Compound  Symmetry  Case  Theory  Remark  Result
Ir8Rh2Co  C2/m  (100) surface, 13.2 Å film  r2SCAN  -  magnetic moment 0.3 μB per atom
RhCu3Al6  P3m1, #156  substitutional Sn on the Al site (SnAl) (site 1 of 6), 1-in-18 replacement  r2SCAN+SOC  -  substitution energy E_sub 1.0 eV
CV2  P-3m1, #164  substitutional Sn on the vanadium site (Sn_{V}), 5.56% Sn-doped  PBEsol  doubtful: the average over energy may be far from the value at the Fermi level itself, and can even change the other way  electronic density of states near the Fermi level (within about 0.4 eV) 0.592 states/eV per atom
zinc-blende AlAs  F-43m  Li substituting for Al, 1 in 16  PBEsol  doubtful: the moment doesn't fit the electron count, so bands are partly filled on this k-mesh  total spin magnetic moment of the cell 0.889 Bohr magnetons; maximum local spin moment 0.053 Bohr magnetons